[GGA-PBE] AlGaInP3 (010) surface in Imm2, 4.0 Å thick film: specific surface energy = 0.57 J m-2
[GGA-PBEsol] rock-salt BaSe (110) surface, 6.9 Å thick film: specific surface energy = 0.72 J m-2
[PET-OMat-S (machine-learned potential)] rock-salt INa (110) surface, 4.5 Å thick film: specific surface energy = 0.14 J m-2
[PET-OMat-S (machine-learned potential)] B2CoNi (010) surface in Amm2, 5.8 Å thick film: specific surface energy = 2.73 J m-2